We ran RPBE//rev-vdW-DF2 on the reaction Ta(N(CH3)2)5* → Ta(N(CH3)2)4* + N(CH3)2* on N-terminated ε-TaN(10-11) (remark: this method puts whole depositions too far uphill) and found that its reaction energy (each species adsorbed separately) is -2.86 eV. When the initial uptake of tetraisopropoxohafnium with no inhibitor on bare Cu(111) versus AlN(0001), with NH2 on three in four of the top Al atoms and NH3 on the rest (precursor at 10 Pa) is calculated with transition-state theory on rev-vdW-DF2//r²SCAN+rVV10 (no better than guessing on published processes) (remark: this method missed its lab check on sticking probabilities; first steps on ideal surfaces, not a film's selectivity; the limits are for a further step that takes 1 s or no time; this approach missed its lab check on selectivity; uptake on AlN may be too low; uptake on Cu(111) may be too high), the lower limit of log10 of the uptake rate on Cu(111) over that on AlN (150 °C) is 5.8, the lower limit of log10 of the uptake rate on Cu(111) over that on AlN (250 °C) is 5.0, the lower limit of log10 of the uptake rate on Cu(111) over that on AlN (350 °C) is 4.5, the upper limit of log10 of the uptake rate on Cu(111) over that on AlN (150 °C) is 8.6, the upper limit of log10 of the uptake rate on Cu(111) over that on AlN (250 °C) is 8.2 and the upper limit of log10 of the uptake rate on Cu(111) over that on AlN (350 °C) is 7.2. We ran HSE06 ΔSCF on r²SCAN geometries on B(i) in c-BN (charge +3, atom: B with 4 N at 1.52 Å and 6 B at 1.96 Å, part of the defect) (remark: such values missed their lab check, which had only other elements) and found that its core-level B 1s binding-energy shift (relative to the perfect crystal) is 5.50 eV. We ran DFT-PBEsol on a superlattice of alternating rutile TiO2 and GeO2 layers in the (001) orientation (C2/m phase, 7/1 cation-layer periodicity, no external stress, ideal rutile frame with a ≤ b) (remark: the same calculation in PBEsol on the r2SCAN+rVV10 structure missed its lab check) and found that its optical permittivity along a is 6.79, its optical permittivity along b is 6.79 and its optical permittivity along c is 8.14.